Simulation summary

Nb₆SnIr (space group Pm-3)
functional: DFT-PBEsol
density of states N(E) averaged over approximately E_F ± 0.4 eV: 1.032 states/eV per atom
G_VRH: 85.39 GPa
aggregate Young's modulus Y (VRH): 224.9 GPa
highest Γ-point phonon frequency of the simulation cell: 250.5 1/cm
isotropic Poisson ratio (VRH): 0.317
polycrystalline P-wave velocity: 5.537 km/s

Ti₁₀CdIn (space group C2/m), [100] axis strained uniaxially by -1%
functional: DFT-PBEsol
density of states N(E) averaged over approximately E_F ± 0.4 eV: 1.326 states/eV per atom
ΔE vs. the undeformed cell: 0.357 meV per atom
uniaxial tensile stress (negative in compression): -0.535 GPa

AuIn (space group P4/nmm)
functional: OFR2
density of states N(E) averaged over approximately E_F ± 0.4 eV: 0.298 states/eV per atom

MoTeS₄ (space group P2/m)
functional: PBEsol+SOC
density of states N(E) averaged over approximately E_F ± 0.4 eV: 0.427 states/eV per atom
largest local spin magnetic moment μ_spin: 1.728 μ_B
largest absolute orbital contribution to an atom's magnetic moment: 0.047 μ_B

Sc3In2Ga (space group P4/mmm)
functional: DFT (r2SCAN)
density of states N(E) averaged over approximately E_F ± 0.4 eV: 0.769 states/eV per atom
highest Γ-point phonon frequency of the simulation cell: 263.3 1/cm

ordered Hf₀.₂Ti₀.₈S₀.₈Se₁.₂ (space group P3m1), [1-100] axis strained uniaxially by -1.2%
functional: r²SCAN+D3(BJ)
density of states N(E) averaged over approximately E_F ± 0.4 eV: 0.284 states/eV per atom
ΔE vs. the undeformed cell: 1.232 meV per atom
uniaxial tensile stress (negative in compression): -1.497 GPa

HfTaNb₄N₆ (space group P-6m2)
functional: DFT-PBEsol
density of states N(E) averaged over approximately E_F ± 0.4 eV: 0.241 states/eV per atom
G_VRH: 203.9 GPa
aggregate Young's modulus Y (VRH): 508.0 GPa
second-order elastic constant C11: 611.7 GPa
second-order elastic constant C12: 212.3 GPa
second-order elastic constant C13: 172.5 GPa

Nb₁₀GaGe (space group C2/m)
functional: DFT (r2SCAN)
density of states N(E) averaged over approximately E_F ± 0.4 eV: 0.823 states/eV per atom
highest Γ-point phonon frequency of the simulation cell: 245.9 1/cm
mixing energy relative to Nb₅Ge and Nb₅Ga in the Cmmm structure: -1.005 meV per atom

W₄Mo₂C₃Si₃ (space group P3m1)
functional: DFT (LDA)
density of states N(E) averaged over approximately E_F ± 0.4 eV: 0.440 states/eV per atom

Hf₂TiZr₆Ag₃ (space group Cmmm)
functional: LAK
density of states N(E) averaged over approximately E_F ± 0.4 eV: 0.807 states/eV per atom

TaNbMn (space group Ima2)
functional: DFT (LDA)
density of states N(E) averaged over approximately E_F ± 0.4 eV: 1.158 states/eV per atom

V₃Mo₃Al₂C₄ (space group P3m1), lattice parameters set to Ta₃Mo₃Al₂C₄ values
functional: MS1
density of states N(E) averaged over approximately E_F ± 0.4 eV: 0.697 states/eV per atom